Computed values

Calculations on OH⁻-induced splitting of Ga(OH)2(H2O)-AsH2 (GaAs model cluster) at its Ga–As bond under aqueous conditions (explicit solvation by 3 extra waters, 1 molar etchant, hydrolytic mechanism) with DLPNO-CCSD(T)/CBS//B3LYP-D4 plus ωB97M-V/SMD solvation (remark: this method missed its lab check; the metal has fewer neighbors than in many solids, so may react far more easily than its film; the metal may hold too few waters; ωB97M-V's barriers on metals are below measured ones) yield a Gibbs free energy barrier at 25 °C (largest rise from the reactants or any preceding minimum) of 88.5 kJ mol⁻¹ and a lg(k/s⁻¹) per bond from Eyring theory at 25 °C and c(etchant) = 1 mol/L of -2.7.